DFT results

Ba$_2$AuInO$_4$ (P4/mmm) | HSE06+BSE | optical transition energy (median): 6.550 eV
Ca$_2$RhAuN (P4/mmm) | PET-OMat-S (machine-learned potential) | lowest zone-centre optic mode frequency (negative when imaginary): 55.71 1/cm
BaSrZr2O6 (Imm2) | HLE16 (remark: doubtful) | reciprocal of the direction-averaged inverse hole effective mass: 2.770 m_0
ZrNbV4 (F-43m) | r2SCAN | density: 6.833 g/cm3 | nearest-neighbor distance averaged over all atoms: 2.698 Å | cell parameter a: 7.224 Å | average nearest-neighbor distance at the 16-coordinate Zr site: 3.028 Å
TlHI2 (I4/mcm) | r2SCAN | calculated E$_g$: 2.36 eV
Sn$_2$Ge$_4$SiC (Fmm2), +2.4% [001] uniaxial strain | PBEsol | density of states within about 0.2 eV of the Fermi energy: 0.065 states/eV per atom | strain energy: 3.470 meV per atom | uniaxial stress σ (positive in tension): 2.151 GPa
TiMoN$_2$ (P-6), at the lattice parameters of ZrMoN$_2$ | r2SCAN (remark: doubtful) | bulk resistivity at room temperature: 52.3 μΩ·cm
Rb2PtF4Cl2 (I4/mmm) | PET-MAD-S 1.6 (machine-learned potential) | isotropic shear modulus μ (Hill approximation): 10.35 GPa | Young's modulus (Voigt–Reuss–Hill average): 26.34 GPa | C$_{11}$: 43.75 GPa | C$_{12}$: 12.00 GPa | C$_{13}$: 10.22 GPa | C$_{33}$: 26.36 GPa